Simulation summary

Ca₇NdAl₄Ta₄O₂₄ (P1) was studied in r²SCAN+U, where its formation energy equals -3.43 eV per atom.

Cs2Rh4SiAs3 (Amm2) was studied in r²SCAN, where its formation energy equals -0.71 eV per atom.

Within r²SCAN, Hf₂TlSi₂Sb₂ (I4/mmm) is found to have a formation energy of -0.39 eV per atom.

MgZr₂Ta₃C₆ (P3̄m1) was studied in r²SCAN, where its formation energy equals -0.64 eV per atom.